crystal	symmetry	system	method	remark	result
Sc3PdNi2(101) slab	P4/mmm, No. 123	12.0 Å slab	r2SCAN	-	average nearest-neighbor distance 2.658 Å; vertical distance between the film's topmost and bottommost nuclei 10.84 Å; shortest nearest-neighbor distance 2.482 Å
TmVO4	I41/a	(001) surface, 5.5 Å film	PBEsol	-	average nearest-neighbor distance 1.795 Å; vertical distance between the film's topmost and bottommost nuclei 4.521 Å; shortest nearest-neighbor distance 1.682 Å
ZrS2	-	(001) film, t ≈ 13 Å, outermost S atoms replaced with Se	PBEsol	-	average nearest-neighbor distance 2.515 Å; vertical height h between the lowest and highest atoms 10.94 Å; distance from a substituted site to the nearest host atom in the film 2.575 Å
NaLiCuF6(11-20) slab	P312, No. 149	7.5 Å slab	r2SCAN	-	average nearest-neighbor distance 1.874 Å; vertical distance between the film's topmost and bottommost nuclei 6.910 Å; shortest nearest-neighbor distance 1.745 Å
PdAl4Si(110) slab	I41/amd, No. 141	6.3 Å slab	r2SCAN	-	average nearest-neighbor distance 2.512 Å; vertical distance between the film's topmost and bottommost nuclei 4.351 Å; shortest nearest-neighbor distance 2.481 Å
MgPd3Cu2	-	(10-10) film, about 7 Å thick ({211} on the underlying cubic axes), with Ag for the outermost Cu	PBEsol	-	average nearest-neighbor distance 2.549 Å; vertical height h between the lowest and highest atoms 6.513 Å; distance from a substituted site to the nearest host atom in the film 2.612 Å
Ca3RhGa3Ge2(10-10) slab	P-62m, No. 189	5.9 Å slab	r2SCAN	-	average nearest-neighbor distance 2.737 Å; vertical distance between the film's topmost and bottommost nuclei 5.018 Å; shortest nearest-neighbor distance 2.612 Å
Zr3In(10-10) slab	P63/mmc, No. 194	10.8 Å slab	r2SCAN	-	average nearest-neighbor distance 3.032 Å; vertical distance between the film's topmost and bottommost nuclei 8.834 Å; shortest nearest-neighbor distance 2.969 Å
Co	P6/mmm	(0001) surface, 5.6 Å film	PBEsol	-	average nearest-neighbor distance 2.252 Å; vertical distance between the film's topmost and bottommost nuclei 4.503 Å; shortest nearest-neighbor distance 2.251 Å
CaRuSn	P4/nmm	(100) surface, 11.3 Å film	r2SCAN	-	average nearest-neighbor distance 2.737 Å; vertical distance between the film's topmost and bottommost nuclei 9.142 Å; shortest nearest-neighbor distance 2.599 Å
MgSc5Se6(010) slab	C2/m, No. 12	5.7 Å slab	r2SCAN	-	average nearest-neighbor distance 2.651 Å; vertical distance between the film's topmost and bottommost nuclei 3.976 Å; shortest nearest-neighbor distance 2.561 Å
CoPt3Ni2	Cmmm	(010) surface, 5.7 Å film	PBEsol	-	average nearest-neighbor distance 2.572 Å; vertical distance between the film's topmost and bottommost nuclei 3.733 Å; shortest nearest-neighbor distance 2.554 Å
Te2As2Se	R-3m, No. 166	sheet, N = 3 layers	HSE06+D3	-	average nearest-neighbor distance 2.781 Å; vertical height h between the lowest and highest atoms 26.15 Å; average interlayer distance d 9.811 Å
Ba2Si(010) slab	Pnma, No. 62	13.2 Å slab	r2SCAN	-	average nearest-neighbor distance 3.258 Å; vertical distance between the film's topmost and bottommost nuclei 11.90 Å; shortest nearest-neighbor distance 3.193 Å
ErZn2(110) slab	Imma, No. 74	3.7 Å slab	PBEsol	-	average nearest-neighbor distance 2.670 Å; vertical distance between the film's topmost and bottommost nuclei 2.903 Å; shortest nearest-neighbor distance 2.578 Å
InAl2P2As	-	(100) film, thickness: approx. 8 Å, indexing: ordered cell, substitution: N for outermost As	PBEsol	-	average nearest-neighbor distance 2.284 Å; vertical height h between the lowest and highest atoms 6.697 Å; distance from a substituted site to the nearest host atom in the film 1.848 Å
MgY5Sc4(110) slab	P4/mmm, No. 123	7.3 Å slab	PBEsol	-	average nearest-neighbor distance 3.196 Å; vertical distance between the film's topmost and bottommost nuclei 4.847 Å; shortest nearest-neighbor distance 3.080 Å
SrAu5Zn(100) slab	I-4m2, No. 119	7.1 Å slab	r2SCAN	-	average nearest-neighbor distance 2.758 Å; vertical distance between the film's topmost and bottommost nuclei 5.937 Å; shortest nearest-neighbor distance 2.607 Å
RbK2PtO4(100) slab	I-4m2, No. 119	6.3 Å slab	r2SCAN	-	average nearest-neighbor distance 2.170 Å; vertical distance between the film's topmost and bottommost nuclei 4.842 Å; shortest nearest-neighbor distance 1.849 Å
PrCd2	-	(10-10) film, t ≈ 9 Å, outermost Cd atoms replaced with Pb	PBEsol	-	average nearest-neighbor distance 3.012 Å; vertical height h between the lowest and highest atoms 7.543 Å; distance from a substituted site to the nearest host atom in the film 3.076 Å
MgZrPd2	-	(110) film, about 9 Å thick, with Ga for the outermost Mg	PBEsol	-	average nearest-neighbor distance 2.688 Å; vertical height h between the lowest and highest atoms 6.728 Å; distance from a substituted site to the nearest host atom in the film 2.715 Å
YbIn3	Pm-3m	(111) surface, 10.5 Å film	r2SCAN	doubtful	average nearest-neighbor distance 3.217 Å; shortest nearest-neighbor distance 3.189 Å
Ti2MoAl3(100) slab	Cmmm, No. 65	6.1 Å slab	r2SCAN	-	average nearest-neighbor distance 2.670 Å; vertical distance between the film's topmost and bottommost nuclei 4.100 Å; shortest nearest-neighbor distance 2.592 Å
Nb5Ru6Pd(010) slab	Immm, No. 71	10.1 Å slab	r2SCAN	-	average nearest-neighbor distance 2.576 Å; vertical distance between the film's topmost and bottommost nuclei 9.482 Å; shortest nearest-neighbor distance 2.476 Å
MnCo2Al(110) slab	Fm-3m, No. 225	6.0 Å slab	PBEsol	-	average nearest-neighbor distance 2.391 Å; vertical distance between the film's topmost and bottommost nuclei 4.158 Å; shortest nearest-neighbor distance 2.349 Å
La5YAg4	P4/mmm	(110) surface, 10.6 Å film	r2SCAN	-	average nearest-neighbor distance 3.164 Å; vertical distance between the film's topmost and bottommost nuclei 8.367 Å; shortest nearest-neighbor distance 3.097 Å
Cs2ThI6	P-3m1	(0001) surface, 13.7 Å film	HSE06	-	average nearest-neighbor distance 3.286 Å; vertical distance between the film's topmost and bottommost nuclei 10.71 Å; shortest nearest-neighbor distance 3.053 Å
RuNiGeSi(100) slab	P21, No. 4	13.9 Å slab	r2SCAN	-	average nearest-neighbor distance 2.356 Å; vertical distance between the film's topmost and bottommost nuclei 13.04 Å; shortest nearest-neighbor distance 2.282 Å
Ni2CuAl5(11-20) slab	R3m, No. 160	4.2 Å slab	r2SCAN	-	average nearest-neighbor distance 2.456 Å; vertical distance between the film's topmost and bottommost nuclei 2.911 Å; shortest nearest-neighbor distance 2.324 Å
Rh2In2Sn(100) slab	P4/mbm, No. 127	3.5 Å slab	r2SCAN	-	average nearest-neighbor distance 2.563 Å; vertical distance between the film's topmost and bottommost nuclei 2.521 Å; shortest nearest-neighbor distance 2.464 Å
ScFe6Ge4	R-3m	(0001) surface, 13.1 Å film	r2SCAN	not the ground state	average nearest-neighbor distance 2.535 Å; vertical distance between the film's topmost and bottommost nuclei 12.27 Å; shortest nearest-neighbor distance 2.483 Å
ordered Ga0.2Al0.8P0.4As0.6(100) slab	Imm2, No. 44	4.0 Å slab	HSE06	-	average nearest-neighbor distance 2.335 Å; vertical distance between the film's topmost and bottommost nuclei 3.111 Å; shortest nearest-neighbor distance 2.281 Å